Calculated properties

PET-OMat-S (machine-learned potential) gives Rb₂Li₂HfTe₄ in C2/m an enthalpy of formation of -1.0 eV atom⁻¹.
rev-vdW-DF2 gives VSnPtS₆ in P3m1 an enthalpy of formation of -0.6 eV atom⁻¹.
PBEsol predicts that Co₂AgAl₄ in R-3m (ferromagnetic order) has an enthalpy of formation of -0.2 eV atom⁻¹.
MS-PBEl predicts that Zr₂GeSbTe₂ in P-4m2 (remark: doubtful: it includes the strain energy of another functional's geometry) has an enthalpy of formation of -0.8 eV atom⁻¹.
SevenNet-0+D3(BJ) (machine-learned potential) gives Lu₂ScAlO₆ in C2/m an enthalpy of formation of -3.5 eV atom⁻¹.
SevenNet-0 (machine-learned potential) gives TaCu8 in I4/mmm an enthalpy of formation of 0.1 eV atom⁻¹.
LDA gives BaAgAsO₄ in P-42c (remark: doubtful: it includes the strain energy of another functional's geometry) an enthalpy of formation of -1.6 eV atom⁻¹.
PBEsol predicts that Ag₂SnBi in P3m1 has an enthalpy of formation of 0.0 eV atom⁻¹.
SevenNet-0 (machine-learned potential) gives Mn₇Co in I4/mmm an enthalpy of formation of 0.0 eV atom⁻¹.
PBEsol predicts that V₅MnCo₄ in P4/mmm has an enthalpy of formation of -0.1 eV atom⁻¹.
rSCAN predicts that hexagonal ZrRuP (remark: doubtful: it includes the strain energy of another functional's geometry) has an enthalpy of formation of -1.2 eV atom⁻¹.
PET-OMat-S (machine-learned potential) predicts that PtNi₇B₄ in Cmm2 has an enthalpy of formation of -0.2 eV atom⁻¹.
HSE06 gives Sn6Se5 in C2/m (remark: doubtful: it includes the strain energy of another functional's geometry) an enthalpy of formation of -0.3 eV atom⁻¹.
r2SCAN predicts that Hf₂Co₃Si₄ in P-3m1 has an enthalpy of formation of -0.3 eV atom⁻¹.
RPA@PBEsol gives Ti₂CoAu in P4/mmm (remark: doubtful: it includes the strain energy of another functional's geometry) an enthalpy of formation of -0.3 eV atom⁻¹.
PET-OMat-S (machine-learned potential) gives Y₃Au₂Pd₃ in P-62m an enthalpy of formation of -0.9 eV atom⁻¹.
r2SCAN predicts that La₂NBi in P4/nmm has an enthalpy of formation of -1.5 eV atom⁻¹.
PBEsol predicts that NbWAl₂Rh₂ in Imm2 has an enthalpy of formation of -0.4 eV atom⁻¹.
rev-vdW-DF2 predicts that VSn₂PtS₈ in P-3m1 (ferromagnetic order) has an enthalpy of formation of -0.6 eV atom⁻¹.
vdW-DF-cx predicts that LaMgGa₄ in P6/mmm (remark: doubtful: it includes the strain energy of another functional's geometry) has an enthalpy of formation of -0.5 eV atom⁻¹.
SCAN gives CGe8Si3 in P3m1 (remark: doubtful: it includes the strain energy of another functional's geometry) an enthalpy of formation of 0.3 eV atom⁻¹.
rev-vdW-DF2 predicts that Mg₂Sn₃ZnO₆ in Pm has an enthalpy of formation of -1.8 eV atom⁻¹.
MS0 gives Cd₃AlGa₂Bi₃Te₃ in Cm (Cm chemical order, 56% hetero-pairs) (remark: doubtful: it includes the strain energy of another functional's geometry) an enthalpy of formation of -0.2 eV atom⁻¹.
r2SCAN gives In4B2P3As3 in P3m1 an enthalpy of formation of 0.0 eV atom⁻¹.
vdW-DF-cx gives YSeF in C2/m an enthalpy of formation of -3.0 eV atom⁻¹.
r2SCAN gives MgSc₂Ir in P4/mmm an enthalpy of formation of -0.6 eV atom⁻¹.
PBEsol gives Cu₄AgSn in C2 an enthalpy of formation of 0.0 eV atom⁻¹.
HSE06 gives K₂PbHfSe₄ in P2/m an enthalpy of formation of -1.3 eV atom⁻¹.
PBEsol predicts that IrCo2Pt2 in P4/n has an enthalpy of formation of 0.0 eV atom⁻¹.
r2SCAN gives InAu3O6 in P-1 (remark: doubtful: two programs disagree under PBEsol) an enthalpy of formation of -0.6 eV atom⁻¹.
r2SCAN predicts that La₃Li₂Ga₂ in C2/m has an enthalpy of formation of -0.3 eV atom⁻¹.
r²SCAN+D3(BJ) gives MoS₂ in R-3m an enthalpy of formation of -0.8 eV atom⁻¹. In experiments on MoS2 (P63/mmc), the formation enthalpy is -276.01 kJ/mol (298 K).